DFT results

Crystal; System; Method; Remark; Result
amorphous SiO2 surface with OSiMe3 and OH densities of 2.1 and 2.1 nm⁻², respectively; "surface C atom (bonded to 3 H, and to C of the adsorbate; 1.0 Å above the adsorbate-free surface's top heavy atom) beside reacted EtCOOH (turned into C4H9O2 (with CH3 from the slab, on Si)), adsorbed at an areal density of 0.69/nm²"; HSE06 ΔSCF on r2SCAN+rVV10 geometries; "its lab check passed, but had no case like this; one small patch, and a learned potential made the glass; the surface is metastable, as it has a lower form; other products may be lower"; E_B(C 1s) (adsorbate-free surface E_vac = 0, calibrated to one experimental line) 289.69 eV
NH3(ad) → NH2(ad) + H(ad) on EtCp/Ir(211) (EtCp precoverage 1.6 × 10¹⁴ cm⁻²); surface cell area 1.82 nm²; optB88-vdW//rev-vdW-DF2; "the same calculation in rev-vdW-DF2 missed its lab check on clean surfaces' barriers; any barrier to entering the layer is left out"; transition-state energy relative to the gas-phase reactant -0.20 eV
clean monoclinic HfO2(-111) slab; "C atom (bonded to H and 2 C; one of 3 alike) of intact adsorbed pyridine, adsorbed at an areal density of 0.76/nm²"; r2SCAN ΔSCF on r2SCAN+rVV10 geometries; not checked against measurements; "core-level C 1s binding-energy shift relative to C bonded to H and 2 C in gaseous pyridine, a mean over 3 such atoms 0.10 eV; initial-state part of the C 1s shift (relative to C bonded to H and 2 C in gaseous pyridine, a mean over 3 such atoms) 1.22 eV; final-state (screening) part of the C 1s shift (relative to C bonded to H and 2 C in gaseous pyridine, a mean over 3 such atoms) -1.12 eV"
4H-carborundum; Be dopant on a Si site, 4H polytype, charge 0, C1 symmetry, local vibrational mode: the 2nd highest of 2, mostly of atoms other than the defect's Be, in a phonon gap; r2SCAN; "its lab check passed, but had no case like this; the ground state's spin is unsure"; wave number within the harmonic approximation 644 cm-1
surface-hydroxylated α-Al2O3(0001) with bridge-bonded OH at an areal density of 15.3 nm⁻²; "band of the antisymmetric Si-C stretch of CH3 bonded to Si (mixed with the Al-O stretch of OH bonded to two Al; 2 modes per cell) at the reacting site before the step O-SiMe3* + Al2Me6 → O-Al2Me5* + SiMe4 (earlier: SiMe3(NMe2) binds at O-H and loses NMe2 as HNMe2), cell area 1.4 nm²"; r2SCAN+rVV10; such values missed their lab check in r2SCAN+rVV10; intensity-weighted average harmonic wavenumber 666 cm-1
amorphous phase of In-Ga-Zn-O with 3:1:2 cation stoichiometry; "O atom (bonded to 3 In and 1 Zn; 2.65 Å from the defect) at an O vacancy (charge +2; the missing O was bonded to 2 In and 1 Zn; nearest metals Zn at 2.2 Å, In at 2.3 Å, In at 2.4 Å, Zn at 2.7 Å and In at 3.0 Å)"; HSE06 on r2SCAN geometries; "such values missed their lab check; a learned potential made the glass; includes a lasting rearrangement of the glass"; ¹⁷O quadrupole coupling constant (C_Q) 3.33 MHz
a shorted capacitor of polar (Pca21) Hf0.5Zr0.5O2 (001) on Ti-ended TiN(111) and under Ir(111); 8 cation planes thick, ordered alloy, rock-salt TiN and fcc Ir strained to fit the film, abrupt single-domain model, polarization counted from cubic fluorite; TASK on r2SCAN+rVV10 geometries; "not checked against measurements; the top electrode is strained by up to 6.9%; such voltages were far off in lab checks, mostly with the wrong sign"; built-in voltage V_bi (top minus bottom electron barrier, D = 0) 1.86 V
aqueous cleavage of the Ge-Si bond of GeH2-Si on an edge of a ten-atom cage cut from silicon and capped with H, as on a (100) face, with Si elsewhere (a cluster model of SiGe) by F⁻; reactants plus 3 explicit H2O, etchant conc. 1 M, direct non-adduct route; ωB97M-V/SMD//B3LYP-D4; "this method missed its lab check; the change with temperature is unreliable; ωB97M-V's barriers for Ge and SiGe are far above those from measured etch rates"; "activation free energy at 80 °C (largest rise from the reactants or any earlier minimum) 167.0 kJ mol⁻¹; per-bond log10 TST rate (rate in s⁻¹) for 1 M etchant at T = 80 °C -11.8"